Computed values

Hf3Co2Ni2Si5 (Pmm2), P = 4 GPa
functional: r²SCAN
distance from Si to its farthest first-shell neighbor: 3.091 Å
ΔV/V: -2.276 %

V6CrGe (Pm-3)
functional: MS1
near-Fermi-level density of states (DOS, window half-width ≈ 0.2 eV): 0.793 states/eV per atom

SnHg5S3TeSe2 (Cm)
functional: r²SCAN
near-Fermi-level density of states (DOS, window half-width ≈ 0.4 eV): 0.197 states/eV per atom

TiReSe4 (P-3m1)
functional: rev-vdW-DF2
volume per atom: 21.3 Å³ per atom